DFT results

- C15 HfCo2 (Fd-3m), +2% uniaxial strain along [001]: DFT-PBE average DOS within approximately ±0.2 eV of the Fermi level 1.280 states/eV per atom, spin polarisation near the Fermi level -45.36 %, largest single-site spin moment (m_max) 0.784 μB, E_strained − E_unstrained 2.955 meV per atom, axial stress under uniaxial loading (tensile positive) 3.626 GPa
- ZnZr₂ (I4/mmm, no. 139): PW91 average DOS within approximately ±0.2 eV of the Fermi level 1.060 states/eV per atom, Fermi velocity averaged over the Fermi surface 2.906 10⁵ m/s